Simulation summary

- Hf2Ge3SiN8 (R-3m): SevenNet-l3i5 (machine-learned potential) Voigt–Reuss–Hill shear modulus 67.73 GPa, VRH-averaged elastic modulus E 184.4 GPa, single-crystal elastic constant C11 339.6 GPa, single-crystal elastic constant C12 182.8 GPa, single-crystal elastic constant C13 149.4 GPa, single-crystal elastic constant C33 353.9 GPa